First-principles data

Calculations on the reaction NMe2* → MeN=CH2* + H* (ligand's decomposition on a metal; following HNMe2 → NMe2* + H) on bare W(110) facet (1.13 nm² surface cell) with rev-vdW-DF2//r2SCAN+rVV10 (remark: not checked against measurements) yield a reaction energy of -0.81 eV and a reaction energy for forming the product at the most favourable site found of -0.91 eV.

With optB88-vdW//rev-vdW-DF2, we obtain for the elementary step CH₃OH* → CH₃O* + H* on C₆H₆-covered Mo(321) with 1.2 preadsorbed C₆H₆ per nm² (surface cell area 1.67 nm²) (remark: not checked against measurements) an energy change of the surface reaction, each species adsorbed on its own of -1.85 eV.

With rev-vdW-DF2, we obtain for the reaction Ti(cyclo[CCHCHCHCH])(CH3)2(Cp)* → Ti(CH3)2(Cp)* + cyclo[CCHCHCHCH]* on Si-terminated C49-TiSi2(021) (axes a < c < b) (remark: this method puts whole depositions too far uphill) an energy change of the surface reaction, each species adsorbed on its own of -0.13 eV.

With RPBE//rev-vdW-DF2, we obtain for the reaction H2* → 2 H* on Al/Ni-terminated NiAl(110) precovered with 14.9 H per nm² (0.94 nm² cell) (remark: not checked against measurements; the layer rearranges into a higher form than its reference, and a lower one may exist) an energy change of the surface reaction, each species adsorbed on its own of 0.05 eV.

With r2SCAN+rVV10//rev-vdW-DF2, we obtain for surface decomposition of NH₃* to NH₂* + H* on the Al termination of Ni₂Al₃(10-11) (remark: not checked against measurements) an energy change of the surface reaction, each species adsorbed on its own of -0.99 eV.

Calculations on the reaction CH2CCHCHCHCCH* → CHCCHCHCHCCH* + H* on Rh(100) with optB88-vdW//rev-vdW-DF2 (remark: not checked against measurements) yield an energy change of the surface reaction, each species adsorbed on its own of -0.38 eV.

With RPBE//rev-vdW-DF2, we obtain for the reaction Ir(CH2CH)(C2H4)(acac)* → Ir(CH2CH)(acac)* + C2H4* on Ir(100) (acac: acetylacetonate) (remark: this method puts whole depositions too far uphill) an energy change of the surface reaction, each species adsorbed on its own of -0.11 eV.

With optB88-vdW//rev-vdW-DF2, we obtain for the reaction Co(cyclo[C(CHCH3)CHCHCHCH])* → Co* + cyclo[C(CHCH3)CHCHCHCH]* on Co/Si-terminated CoSi2(110) (remark: this method puts whole depositions too far uphill; the surface itself rearranges) an energy change of the surface reaction, each species adsorbed on its own of -0.43 eV.

Calculations on the reaction Al(N(CH3)2)I2* → AlI2* + N(CH3)2* on Al/Cu-terminated θ-CuAl2(101) with RPBE//rev-vdW-DF2 (remark: this method puts whole depositions too far uphill) yield an energy change of the surface reaction, each species adsorbed on its own of 0.21 eV.

With r2SCAN+rVV10, we obtain for the reaction In-O + H2 → In-H + H-O of one molecule with one In-O bond in glassy InGaZnO₄ (for one 2.2 Å bond chosen for a low-energy transition state, attacked In bonded to 5 O, leaving O bonded to 2 Zn and 2 In at 103°, 104° and 105° to that bond) (remark: this method missed its lab check on reaction energies; a learned potential made the glass; other bonds change too; the search is unsure in glasses with a metal; reducing the cations instead may be far more favourable; includes a lasting rearrangement of the glass) a reaction energy relative to the gas-phase molecule and the pristine glass (negative = exothermic) of -0.14 eV.

With rev-vdW-DF2, we obtain for the dissociation of adsorbed SiH₂I₂ into adsorbed SiHI₂ and H on PF₃-precovered Co/Si-terminated CoSi(100) (4.3 PF₃/nm²) (surface cell area 1.17 nm²) (remark: not checked against measurements) an energy change of the surface reaction, each species adsorbed on its own of -0.04 eV.

With rev-vdW-DF2//r2SCAN+rVV10, we obtain for the etch step (*Si)2(*SiH)CH + H2O2(g) → (*Si)(*SiH)CH(OH) + *Si(OH) (H2O2 breaking the C-Si back bond; C in place of the reacting Si atom) on Si(100)-(2×1), with one H on each dimer atom (1.18 nm² cell) (remark: not checked against measurements) a relative energy of the product (separated reactants = 0) of -2.59 eV.

Calculations on SiHCl₃* → SiCl₃* + H* on the Ni-terminated (100) surface of δ-Ni₂Si (b < a < c setting) with 2.9 PF₃/nm² preadsorbed (surface cell area 1.05 nm²) with RPBE//rev-vdW-DF2 (remark: not checked against measurements; the layer rearranges into a higher form than its reference, and a lower one may exist; an adsorbed state may be short-lived; it may split as it lands) yield an energy change of the surface reaction, each species adsorbed on its own of -0.31 eV.

Calculations on the reaction SiF* → F* + Si* on Si-terminated ZrSi2(021) (axes c < a < b) with rev-vdW-DF2 (remark: not checked against measurements) yield an energy change of the surface reaction, each species adsorbed on its own of 0.03 eV.

With r2SCAN+rVV10, we obtain for the reaction CH3* + H* → CH4(g) (recombinative desorption) at two neighbouring rebonded atoms at a step's foot (Si-CH3 and Ge-H) on Si(001)-(2×1):H surface with SB steps of the rebonded type, bare only at the reaction site (4.73 nm² surface cell) (remark: not checked against measurements; a state with two lone dangling bonds may have a lower, spin-polarized form) an E_rxn to fully separated products of 1.78 eV, a reaction energy to the adsorbed products, before desorption of 1.64 eV and a product desorption energy of 0.14 eV.

Calculations on the reaction Si-CH3 + H2S → Si-SH + CH4 of one molecule with one Si-CH3 bond in hydrogenated amorphous silicon carbide (SiC:H) with 42% H (modelled as Si40C44H60) (at one 1.85 Å bond picked for a low transition state, with the attacked Si bonded to 4 C, and the leaving C to 3 H and 1 Si at angles of 105°, 111° and 116° to the bond) with r2SCAN+rVV10 (remark: this method missed its lab check on reaction energies; the glass is a bond-switching model) yield a ΔE_rxn (vs. free molecule + empty glass, by-product removed to the gas phase, negative = favourable) of -0.73 eV.

With rev-vdW-DF2, we obtain for the dissociation of Ta(CH₃O)₄(NH₂)* into Ta(CH₃O)₄(NH)* and H* on N-terminated ε-TaN(10-11) (remark: this method puts whole depositions too far uphill; a bond is so stretched that an adsorbate may be little more than its pieces) an energy change of the surface reaction, each species adsorbed on its own of -1.03 eV.

Calculations on dissociation of adsorbed Si(CH₃)₃(N(C(CH₃)(NCH₃))(CH₃)) into adsorbed Si(CH₃)₂(N(C(CH₃)(NCH₃))(CH₃)) and adsorbed CH₃ on Co(0001) with RPBE//rev-vdW-DF2 (remark: not checked against measurements) yield an energy change of the surface reaction, each species adsorbed on its own of -0.70 eV.

With RPBE//rev-vdW-DF2, we obtain for the reaction NiCp2* + H* → Ni(Cp)* + CpH* on Ni/Si-terminated NiSi(010) (axes b < a < c) (remark: this method puts whole depositions too far uphill; may include a sideways shift of the top layer, which this method favours) an energy change of the surface reaction, each species adsorbed on its own of -1.70 eV.

Calculations on the reaction N-H* + SiH2(NEt2)2 → N-SiH2(NEt2)* + HNEt2 (first ligand exchange) on TiN(111) where the next N layer is entirely NH (0.93 nm² surface cell) with r2SCAN+rVV10 (remark: not checked against measurements; the by-product is still bonded) yield a reaction energy from separated reactants to adsorbed products, before desorption of -0.02 eV and a product desorption energy of 0.43 eV.

With r2SCAN+rVV10, we obtain for the reaction O-H* + ZrCl4 → O-ZrCl3* + HCl (first ligand exchange) on α-Al₂O₃(0001) bearing 5.1 terminal OH and 5.1 bridging OH per nm² (hydroxylated) (1.37 nm² supercell) (remark: not checked against measurements) a reaction energy from separated reactants to separated products of -0.63 eV, a reaction energy from isolated reactants to adsorbed products (before desorption) of -1.02 eV and a gaseous product desorption energy of 0.39 eV.

With r2SCAN+rVV10//rev-vdW-DF2, we obtain for the step H₂O* + Cl* → HCl* + OH* on Ru(0001) with a preadsorbed Cl coverage of 5.9 nm⁻² (surface cell area 1.02 nm²) (remark: not checked against measurements) an energy change of the surface reaction, each species adsorbed on its own of 1.30 eV.

Calculations on the etch step *RuF2 + *F → RuF3(g) (the Ru is an adatom, and takes F from the terrace) on (110) surface of RuAl with 1.0 terrace F per nm² (1.00 nm² surface cell) with r2SCAN+rVV10 (remark: not checked against measurements; a structure isn't fully relaxed; r2SCAN+rVV10's magnetism here may be an artefact; the open-shell product is less sure) yield an energy of reaction with the products at infinite separation of 5.40 eV, an E_des of the gaseous product of 4.58 eV and an energy cost of releasing the gaseous product from its lowest adsorbed form found of 5.19 eV.

With optB88-vdW//rev-vdW-DF2, we obtain for the reaction cyclo[CH(SiCl2)CHCHCHCH]* → cyclo[CH(SiCl)CHCHCHCH]* + Cl* on Si-terminated Mo5Si3(110) (remark: not checked against measurements) an energy change of the surface reaction, each species adsorbed on its own of -0.33 eV.